* GaScO3 (Cm, #8), under biaxial strain of -2.4% in the (010) plane: r2SCAN+D3(BJ) CBM effective mass 0.46 mₑ
* WHfCSi (R3m, #160), under biaxial strain of +0.8% in the (0001) plane: PBEsol N(E) within ~0.2 eV of EF 0.356 states/eV per atom, mean Fermi velocity ⟨vF⟩ 3.801 10⁵ m/s, strain-induced change in total energy 1.149 meV per atom, ⟨σ∥⟩ (tension positive) 1.840 GPa
* SrScIr4 (F-43m): SevenNet-l3i5 (machine-learned potential) lowest zone-center optical phonon frequency (negative if imaginary) 78.30 cm⁻¹
* stannic sulfide (SnS2), ultrathin sheet, isotropic in-plane strain of +3%: PBEsol+D3(BJ) lowest zone-center optical phonon frequency (negative if imaginary) 196.2 cm⁻¹
* Mo2WAl (P2/m, #10), under biaxial strain of +1.6% in the (100) plane: r2SCAN volume 15.8 Å3/atom
* Al2InAs3 (P3m1, #156): PBE elastic tensor component C13 29.88 GPa, elastic tensor component C33 121.1 GPa, elastic tensor component C44 30.14 GPa, Poisson's ratio (Voigt–Reuss–Hill average) 0.258, Vickers hardness HV from an empirical formula 5.192 GPa, vL (polycrystal) 4.979 km/s
* BaSrHfZrO6 (Pmmm): PBEsol heat of formation -3.38 eV/atom
* Ba3Sr2Mn5O15 (P-3m1): PBE+U magnetization M 0.12 Bohr magnetons per atom
* cubic perovskite caesium magnesium fluoride: PET-MAD-S 1.6 (machine-learned potential) volume 14.7 Å3/atom
* ordered Ge0.9Si0.1 (I-4m2, #119), under biaxial strain of -2.4% in the (001) plane: Tersoff (force field) strain-induced change in total energy 12.89 meV per atom, ⟨σ∥⟩ (tension positive) -3.947 GPa
* Sr2MgWO6 (I4/m), -3% biaxial strain in the (001) plane, other dimensions held: PBE lowest zone-center optical phonon frequency (negative if imaginary) 82.61 cm⁻¹, relative permittivity εr (electronic contribution, averaged over directions) 4.393, directionally averaged long-wavelength refractive index 2.096, optical birefringence (extraordinary minus ordinary) 0.021
* ordered Sc0.5Al0.5Hf2N (P-6m2, #187): MACE-MPA-0 (machine-learned potential) heat of formation -1.02 eV/atom
* LaYTaNbO8 (P2), +1.5% biaxial strain in the (001) plane: GW (G0W0@PBE) calculated lowest direct bandgap 5.399 eV
* Li2AgF3 (C2/m): PBE density ρ 4.436 g/cm³, mean NN distance 2.069 Å, cell parameter a 5.435 Å, lattice parameter b 9.423 Å, unit-cell edge length c 5.496 Å, lattice angle β of the conventional cell 108.0 °
* ReTiS3Se (P3m1, #156): r2SCAN+rVV10 N(E) within ~0.2 eV of EF 0.611 states/eV per atom
* CaTiO2Se (Pmm2): PBEsol+U CBM effective mass 0.53 mₑ
* PbSc3C (Pm-3m, #221): PET-OMat-S (machine-learned potential) bulk modulus 96 GPa
* NiCoGe4 (P4/nmm, #129): WC N(E) within ~0.4 eV of EF 0.418 states/eV per atom
* CdMgNF (P3m1, #156), under biaxial strain of +1.5% in the (0001) plane: PBEsol cell parameter a 3.562 Å, unit-cell edge length c 5.641 Å, density ρ 4.547 g/cm³, mean NN distance 2.045 Å, shortest bond length from F to its first coordination sphere 2.023 Å, longest F–neighbour distance in the first coordination sphere 2.023 Å
* Zn2Nb (Fd-3m, #227): MACE-MPA-0 (machine-learned potential) bulk modulus 148 GPa
* InGaO3 (R3c): PBE calculated band gap 1.76 eV; vs experiment: InGaO3 (β-Ga2O3 type, C2/m): band gap 3.3 eV (approximate)
* TiSi2C3 (I-4m2, #119), under biaxial strain of +2% in the (001) plane: PBE out-of-plane strain normal to (001) -1.672 %
* ordered Hf0.25Zr0.25Ti0.5O2 (Amm2, #38): MACE-MPA-0 (machine-learned potential) volume 10.9 Å3/atom
* ordered LiTa0.5Nb0.5O3 (R-3, #148): PET-OMat-S (machine-learned potential) volume 11.0 Å3/atom